α-cristobalite SiO2(101) terminated by 4.9 non-geminal single silanol groups per nm², reaction O-Ni(acac)* + HCOOH → O-Ni(O2CH)* + Hacac (co-reactant's ligand exchange; following O-H* + Ni(acac)2 → O-Ni(acac)* + Hacac; the grafted Ni is bonded to one O and one OH of the surface), A = 1.63 nm² per surface cell | RPBE//r2SCAN+rVV10 (remark: r2SCAN+rVV10 missed its lab check on barriers) | Ea (relative to the adsorbed state): 1.18 eV | energy of the transition state above the separated reactants: 0.71 eV | barrier for the back reaction of the adsorbed products: 0.09 eV | energetic span of the reaction path, desorption included (largest rise from any state to a later one): 1.18 eV
shorted parallel-plate capacitor made of (0001)-oriented WZ Ga0.67Sc0.33N and (001)-oriented, aluminum-terminated NiAl electrodes, 8 cation monolayers, alloy ordered with zigzag chains of the minor cation, misfit taken up by straining the CsCl-type NiAl, atomically abrupt interfaces, no domain walls | PBEsol on r2SCAN+rVV10 geometries (remark: the same calculation in HSE06 missed its lab check) | electron barrier height for polarization directed away from the interface: 0.66 eV | Φn (P pointing toward the interface): 1.59 eV | p-type Schottky barrier with polarisation pointing away from the interface: 2.40 eV | depth of the valence-band maximum below the electrode Fermi level (P toward the interface): 1.48 eV
amorphous In-Ga-Zn oxide (In:Ga:Zn = 1:4:1), metal with the most spin at an O vacancy (charge +1) | r2SCAN (remark: not checked against measurements; a learned potential made the glass; this method's Ga and In couplings were 30 to 70% too small in two measured radicals; the isotropic part lacks core polarization; such forms are almost never the stable ones; some sites may ionize in a larger cell) | isotropic ⁶⁹Ga hyperfine coupling, mean over 26 sites where that is Ga: 1962 MHz | minimum isotropic hyperfine coupling constant of ⁶⁹Ga over 26 sites where that is Ga: 929 MHz | highest isotropic ⁶⁹Ga hyperfine coupling constant among 26 sites where that is Ga: 3405 MHz | 1σ of the ⁶⁹Ga Fermi-contact hyperfine coupling across 26 sites where that is Ga: 708 MHz | isotropic ⁶⁹Ga hyperfine coupling (mean over the 7 sites where it's bonded to 4 O): 2303 MHz
Ta(CH3)3Cl2 adsorbed on Si-terminated TaSi2(10-12) precovered with 3.9 N(CH3)2 per nm², 1.53 nm² cell | rev-vdW-DF2 (remark: a rough estimate, and no saddle; the path's top lies elsewhere) | penetration barrier through the adlayer, relative to the gas-phase molecule: 2.21 eV
amorphous indium-zinc oxide (2:1 In:Zn), O atom (bonded to 3 In and 1 Zn; 3.68 Å from the defect) at an O vacancy holding one H (charge +1; as H on metal; the missing O was bonded to 4 In; nearest metals In at 2.1 Å, In at 2.2 Å, In at 2.4 Å, In at 2.8 Å and Zn at 3.7 Å) | LAK on r2SCAN geometries (remark: such values missed their lab check; a learned potential made the glass; the structure isn't a minimum in HSE06) | C_Q(¹⁷O): 1.14 MHz
Ruddlesden-Popper Sr5Ti4O13 supercell (2 f.u.) in which Ba replaces 1 of the Sr atoms, stress-free, space group C2, the ideal Ruddlesden-Popper cell's axes a ≤ b, single domain at 0 K and fixed strain | LDA (remark: the same calculation in r2SCAN+rVV10 missed its lab check; functionals disagree on whether it's polar) | dielectric constant along a between fields of ±1 MV/cm: 161 | dielectric polarisation induced along a by a 1 MV cm⁻¹ field: 14.13 μC/cm2 | stored energy density at 1 MV/cm along a: 5.23 J/cm³
purple plague (Fm-3m), cadmium substituting for aluminum, chemical potentials bounded by the elemental phases or spontaneous vacancy formation, competing compounds not considered | optB86b-vdW on r2SCAN geometries (remark: not checked against measurements) | solution energy of Cd under Au-rich conditions, relative to bulk Cd: 0.07 eV | solution energy of Cd under Al-rich conditions, relative to bulk Cd: 0.73 eV
WC (P-6m2), WC-type structure, in tension along [10-11], other stresses relaxed | PBEsol | true stress at 1% tensile strain: 6.68 GPa | true stress at 2.5% tensile strain: 16.1 GPa | true stress at 5% tensile strain: 29.7 GPa | true stress at 7.5% tensile strain: 40.5 GPa | true stress at 10% tensile strain: 47.6 GPa | true stress at 12.5% tensile strain: 49.6 GPa
bare (0001)-oriented Ru, band of the bend of CH bonded to two C and Co (mixed with the C-C stretch of CH bonded to two C and Co; the 3rd highest in wavenumber of 6 such; 2 modes per cell) at the reacting site after the step CoCp(CO)2 → Co(C5H5)(CO)* + CO*, in-plane cell area of 1.0 nm² | PBEsol (remark: not checked against measurements; the product may have lower forms) | IR intensity per cell with the field normal to the surface: 0.6 km/mol
initially clean Rh(100) after adsorption of 10.5 N atoms per nm², reaction N(g) → N(surface), surface area of 1.15 nm² per cell | RPBE//r2SCAN+rVV10 (remark: r2SCAN+rVV10 missed its lab check; a rebuilt layer, which a real surface needn't reach; r2SCAN+rVV10's magnetism here may be an artefact) | mean reaction energy between zero coverage and this coverage: -4.71 eV
In-Ga-Zn oxide (amorphous, 1:2:1 metal atomic ratio), O atom (bonded to 3 In; 3.22 Å from the defect) at an O vacancy holding one H (charge -1; as H on metal; the missing O was bonded to 2 In, 1 Ga and 1 Zn; nearest metals Zn at 1.9 Å, In at 2.3 Å, In at 2.3 Å, Ga at 2.5 Å and In at 3.4 Å) | HSE06 on r2SCAN geometries (remark: such values missed their lab check; a learned potential made the glass; it may ionize in a larger cell; metals trap two of the electrons, and in HSE06 such forms are almost never as stable as charge +1) | C_Q(¹⁷O): 4.52 MHz
alpha-aluminum oxide, complex of fluorine substituting for oxygen and yttrium substituting for aluminum, charge +1, atom: F with 3 Al at 1.93 to 2.20 Å and 1 Y at 2.39 Å, part of the defect | r2SCAN | QTAIM atomic charge of F in the ground state: -0.92 e
rhodium interstitial in amorphous CaMgSi2O6, average of the lowest-energy sites of the cells | HSE06 on r2SCAN geometries (remark: not checked against measurements; a learned potential made the glass) | (3+/2+) level relative to the valence band maximum: 1.99 eV | (2+/+) level relative to the valence band maximum: 2.85 eV | (+/0) level relative to the valence band maximum: 3.58 eV | (0/-) level relative to the valence band maximum: 3.72 eV
CuAu-type In0.5Ga0.5As, complex of silicon substituting for indium and a vacant gallium site, In and Ga in alternate (001) planes (the real alloy is mostly random), charge -2, atom: As with 1 Si at 2.36 Å, 1 Ga at 2.49 Å and 1 In at 2.63 Å, 2.4 Å from the defect | r2SCAN | QTAIM atomic charge of As in the ground state: -0.61 e | change in As Bader charge relative to the perfect crystal: 0.08 e
amorphous gallium-zinc oxide (2:1 Ga:Zn), Zn atom (neighbours O at 2.01, 2.02 and 2.26 Å; H at 1.66 Å; nearest metal Ga at 2.85 Å; 1.66 Å from the defect) at an O vacancy holding one H (charge 0; as H on metal; the missing O was bonded to 2 Ga and 2 Zn; nearest metals Zn at 1.9 Å, Ga at 2.0 Å, Zn at 2.4 Å, Ga at 2.4 Å and Zn at 3.4 Å) | r2SCAN (remark: not checked against measurements; a learned potential made the glass; it may ionize in a larger cell; the isotropic part lacks core polarization; this form is never the stable one in HSE06) | A_iso(⁶⁷Zn): 29.5 MHz | smallest-magnitude ⁶⁷Zn A-tensor principal component: 23.6 MHz | ⁶⁷Zn hyperfine principal value (intermediate in magnitude): 25.3 MHz | principal ⁶⁷Zn hyperfine coupling constant of largest magnitude: 39.6 MHz
initially clean m-WO3(001) with an adsorbed HBr density of 5.5 × 10¹⁴ cm⁻², removal of one surface atom as H2O(g), surface area of 1.08 nm² per cell | r2SCAN+rVV10 (remark: not checked against measurements; an upper bound) | removal energy of the most easily removed site found, with surface species providing any ligands: 1.12 eV
H interstitial near the m-ZrO2(001)/a-SiO2 interface, 1.5 Å deep in the amorphous SiO2 measured from interface #1, number of bonds: 1 to O for charge +1 e, 1 to Si for charge -1 e | r2SCAN (remark: one site in one model; shallow levels aren't counted; includes a wider rearrangement of the stack; its depth differs with its charge) | thermodynamically stable charge state at EF = E_VBM of monoclinic ZrO2: 1 e | stable q for EF = CBM of monoclinic ZrO2: -1 e
hydrogen interstitial defect in a-In-Sn-O, In/Sn = 9/1, EF at the CBM, referenced to ½H2 | HISS (remark: a learned potential made the glass; not checked against measurements) | standard deviation over samples of the lowest formation energy among all sites, charge +1: 0.24 eV | std. dev. over samples of E_form at the lowest-energy site (charge -1, hydride sites only at charge -1): 0.23 eV
polar orthorhombic (Pca21) ZrO2 with Si on 3.12% of the cation sites and Ce on 3.12% of the cation sites, all stresses relaxed to zero, one SQS model Zr30SiCeO64, homogeneous (not domain-wall) switching with polar and spacer layers swapped | PBEsol (remark: the same calculation in r2SCAN+rVV10 missed its lab check; real films switch at far lower fields) | Ec (intrinsic, max. path slope, forward): 7.4 MV/cm | backward-switching intrinsic Ec, from the steepest gradient of the energy–polarization path: 6.1 MV/cm
non-crystalline GeSe2, reaction Se-Se + H2S → Se-SH + H-Se of one molecule with one Se-Se bond, at one 2.34 Å bond picked for a low transition state and for a low product, with the attacked Se bonded to 1 Se and 1 Ge, and the leaving Se to 1 Se and 1 Ge at an angle of 101° to the bond | r2SCAN on r2SCAN+rVV10 geometries (remark: barely checked against measurements; a learned potential made the glass; other bonds change too; probably about 0.2 eV too low, to judge by coupled cluster on molecules; a higher saddle may lie on the way; counted from a lower form of the glass) | transition state energy ETS (referenced to the free gas and pristine glass): 1.01 eV
niobium nitride (P-6m2), tin diffusion by exchange with a vacancy, substitutional on the N site, paired with V_N | RPBE on r2SCAN geometries (remark: not checked against measurements; an upper bound; activation energies built on it missed their lab check) | activation energy for migration within the (001) plane: 3.59 eV | upper limit on the migration energy for diffusion in all three dimensions: 4.38 eV | highest saddle-point energy for solute jumps, relative to the most stable solute–vacancy pair: 2.92 eV
Zn diffusion along the Cu Σ5(001) twist GB (fcc) | r2SCAN (remark: this method missed its lab check) | Ea along [310], with any defect formation energy included: 0.91 eV | Ea along [-130], with any defect formation energy included: 0.90 eV | minimum activation energy over directions, referenced to bulk diffusion: -1.01 eV | lowest grain-boundary diffusion activation energy relative to bulk, including the segregation energy: -1.13 eV
added fluorine atom in amorphous Ta50C25N25, in one cell, at the most stable site, with nearby atoms Ta 2.24, Ta 2.25, Ta 2.27, Ta 2.52, N 2.57 Å away, without zero-point energy | RPBE on rescaled r2SCAN geometries (remark: not checked against measurements; the glass itself settled at a site, which makes this unsure; a most stable site has a host atom moved to another place, and a lower one may have been missed; a learned potential made the glass) | dissolution energy per atom from gaseous F2 at the most stable site: -3.14 eV
Ta(110) with 0.8 F/nm² on the terrace, etch step *TaOF + *F → TaOF2(g) (the Ta is an adatom, and takes F from the terrace), surface area of 1.23 nm² per cell | rev-vdW-DF2//r2SCAN+rVV10 (remark: not checked against measurements; a higher saddle may lie on the way; its electronic state is in doubt; the product is barely a minimum) | ETS − E_products(ads): 0.04 eV